Formula & Symmetry & Theory & Remark & Result \\
\hline
strontium silver cobalt fluoride SrAg2CoF8 & P1, No. 1 & r2SCAN+U & - & shortest Co–F bond length 1.88 Å; shortest Ag–F bond length 2.02 Å; shortest Sr–F bond length 2.43 Å \\
lithium zinc rhodium fluoride Li2ZnRhF8 & Cmmm, No. 65 & r2SCAN & - & electron mass parallel to the a-axis 18 mₑ; me*[010] 34 mₑ \\
La2CoRhO6 & P21/c & r2SCAN+U & - & shortest Rh–O bond length 1.99 Å; shortest Co–O bond length 2.04 Å; shortest La–O bond length 2.42 Å \\
FeRu4Ir4 & I4/mmm & r2SCAN & - & ε2^inter(0.5 eV) 238; ε2^inter(0.75 eV) 134; ε2^inter(1 eV) 96; ε2^inter(1.25 eV) 76; ε2^inter(1.5 eV) 60; ε2^inter(2 eV) 44 \\
Sc4Pd3Ag intermetallic & P4/mmm, No. 123 & r2SCAN & - & DOS at the Fermi level 0.60 per eV per atom \\
SrCaCuTe3 & Cmcm & r2SCAN+rVV10 & - & Ca quadrupolar coupling constant CQ (absolute value) 0.278 MHz; highest Ca NQR frequency 0.059 MHz; principal EFG component Vzz at the Cu site -0.47 ×10²¹ V/m²; Cu quadrupolar asymmetry parameter ηQ 0.76; Cu quadrupolar coupling constant CQ (absolute value) 2.50 MHz; highest Cu NQR frequency 1.37 MHz \\
PdSe2O5 & C2/c, No. 15 & HSE06 & - & calculated E_gap 2.86 eV \\
CrNi6Pt2 intermetallic & C2/m, No. 12 & r2SCAN & - & mean Bader basin volume V_Bader of Cr 9.3 Å^3; mean Bader basin volume V_Bader of Ni 10.8 Å^3; mean Bader basin volume V_Bader of Pt 17.1 Å^3 \\
Y2MnFe2 intermetallic & Pmmn, No. 59 & r2SCAN & - & shortest Mn–Fe bond length 2.49 Å; shortest Y–Fe bond length 3.00 Å \\
Ag2SnSbSe4 & I4/mmm, No. 139 & r2SCAN+rVV10 & - & principal EFG component Vzz at the Ag site 0.97 ×10²¹ V/m²; Ag quadrupolar asymmetry parameter ηQ 0.00; principal EFG component Vzz at the Sn site -3.26 ×10²¹ V/m²; Sn quadrupolar asymmetry parameter ηQ 0.00; principal EFG component Vzz at the Sb site -2.48 ×10²¹ V/m²; Sb quadrupolar asymmetry parameter ηQ 0.00 \\
lanthanum chromium ruthenium oxide LaCrRuO6 & P-1, No. 2 & r2SCAN+U & - & formation enthalpy -2.26 eV per atom \\
barium platinum arsenide Ba8PtAs2 & C2/m, No. 12 & r2SCAN & - & average volume per atom 48.6 Å³ per atom \\
Sc4AuPSe2 & P2/m, No. 10 & r2SCAN & metallic, and in good metals electrons carry most of the heat & bulk modulus divided by modulus of rigidity 2.13; longitudinal wave speed cL 4.98 km/s; transverse wave speed cT 2.67 km/s; Debye sound velocity vD 2.99 km/s; characteristic Debye temperature Θ 326 K; lower limit of lattice thermal conductivity 0.77 W/m-K \\
strontium platinum silver nitride Sr2PtAgN & P4/mmm, No. 123 & r2SCAN & - & ε2^inter(0.5 eV) 27; ε2^inter(0.75 eV) 19; ε2^inter(1 eV) 16; ε2^inter(1.25 eV) 9.5; ε2^inter(1.5 eV) 6.4; ε2^inter(2 eV) 6.4 \\
PdPtAgIn intermetallic & F-43m, No. 216 & r2SCAN & elastically unstable & ρ_calc 13 g cm⁻³ \\
La3Pt2Zn4 intermetallic & C2/m, No. 12 & r2SCAN & - & width of the photon-energy range with hyperbolic dispersion 0.00 eV; mean interband ε″ (800–2500 nm) 48 \\